Calculated properties

According to optB88-vdW//rev-vdW-DF2, NiCl(ads) on (Al,Ni)-terminated NiAl(110) with C2H5(ads) already present at 5.3 nm⁻² (slab area 0.94 × 10⁻¹⁴ cm² per cell) (remark: the same calculation in rev-vdW-DF2 missed its lab check on clean surfaces; an adsorbed state may be short-lived; the layer has a lower arrangement that the search missed) has a formation energy (against Ni(s), HCl(g) and H2(g)) of -0.95 eV and a change in adsorption energy from the clean surface (positive if weaker) of -0.36 eV.
According to rev-vdW-DF2, OH adsorbed on Ir(211) precovered with 1.6 acac per nm² (1.82 nm² cell, acac: acetylacetonate) (remark: this method missed its lab check on clean surfaces; the layer has a lower arrangement that the search missed; the search may have missed a lower arrangement of the layer) has a formation energy (against H2O(g) and H2(g)) of -0.60 eV.
At the r2SCAN meta-GGA level, La on Si's site near the interface of SiO2 on the polar faces of 4H-SiC (0.9 Å into the 4H-SiC from interface 2, the C face, (000-1), of 4H-SiC against SiO2, at a site bonded to 4 C, Fermi level at the VBM of 4H-SiC, against double hcp La and Si) (remark: one site in one model; includes a wider rearrangement of the stack; not converged with the cell's size; not checked against measurements) shows a formation energy (charge -2) of 8.96 eV.